DFT results

Calculations on ordered Ba0.5Sr0.5Cl2 (P4/mmm, #123) with LDA (remark: doubtful: it includes the strain energy of another functional's geometry) yield an energy of mixing ΔE_mix (reference states: SrCl2 and BaCl2, both in space group Fm-3m) of 8.299 meV atom⁻¹.